formula  space group  system  theory  result
Cd₂GeSe₄  I4̄2m  (001) plane strained biaxially by +0.8%  HSE  computed direct band gap 2.403 eV
BiO₁₂Sc₆Y  R3̄  -  HSEsol  computed direct band gap 3.993 eV; directional harmonic mean hole mass ⟨1/mh*⟩⁻¹ 1.953 m₀; shear modulus (VRH average) 71.08 GPa; modulus of elasticity (Hill average) 186.9 GPa; stiffness matrix element C11 259.7 GPa; stiffness matrix element C12 108.0 GPa
Pb₄S₄SeSn  R3̄m  (0001) plane strained biaxially by +2%  HISS  computed direct band gap 0.770 eV; elastic strain energy 5.715 meV per atom; mean in-plane stress (negative in compression) 1.713 GPa
black orthorhombic CsI₃Pb  -  -2.4% uniaxial deformation along [100]  HSE  computed direct band gap 3.276 eV
Be₂N₃P  Cmc2₁  +1.5% uniaxial deformation along [001]  HSE  computed direct band gap 6.482 eV
GePb₅Te₆  C2/m  -  HSE  computed direct band gap 1.118 eV
ordered K₀.₅Rb₀.₅CaAs₀.₅Sb₀.₅  P4mm  -  HSE  computed direct band gap 2.041 eV
Ba2ZnO3  Immm  -  HSE  computed direct band gap 3.638 eV